Computed values

the reaction Ir(CH2CH)(C2H4)* → Ir(C2H4)* + CH2CH* on Ir(100); rev-vdW-DF2; transition-state Ir–C bond length for the bond being broken 2.53 angstrom; TS imaginary mode frequency with a frozen slab (absolute value) 170 1/cm; net Bader charge on the adsorbate in the activated complex -0.20 e; ZPVE correction to the forward barrier height -0.06 eV